Computed values

r²SCAN+rVV10 predicts that SiH3Cl on 1 ML fcc-site H preadsorbed on Ru(0001) (molecular adsorption, coverage 0.99 nm⁻²) has a shortest non-bonded adsorbate Cl to surface Ru distance of 3.84 Å, a largest Δd(Si-Cl) on adsorption of 0.005 Å and a largest Δd(Si-H) on adsorption of 0.002 Å.